rev-vdW-DF2 run on H/Si(001)-(2×1) (fully covered apart from the reacting sites), band of the symmetric Si-H stretch of SiH2 bonded to Cl and Ge (one mode per cell) at the reacting site after the step SiH2Cl2(g) → SiH2Cl* + Cl* (at the two atoms of one dimer (bare Si and bare Ge)), 2.4 nm² surface cell (remark: not checked against measurements; the product may have lower forms) finished: infrared intensity (per cell, field normal to the surface) = 0.4 km/mol
PBEsol run on NH2-terminated α-cristobalite SiO2(101) (4.9 NH2/nm²), band of the rock of CH3 bonded to C (mixed with the rock of CH2 bonded to C and N; the 4th highest in wavenumber of 4 such; 2 modes per cell) at the reacting site after the step N-H* + Hf(NEtMe)4 → N-Hf(NEtMe)3* + HNEtMe, 1.6 nm² surface cell (remark: not checked against measurements; one of several forms of this termination; the product may have lower forms) finished: infrared intensity (per cell, field normal to the surface) = 3.1 km/mol